Simulation summary

r2SCAN+rVV10 run on Sn2GeS4 (#11) finished: average QTAIM atomic volume of Sn = 24.5 Å^3, average QTAIM atomic volume of Ge = 12.0 Å^3, average QTAIM atomic volume of S = 27.8 Å^3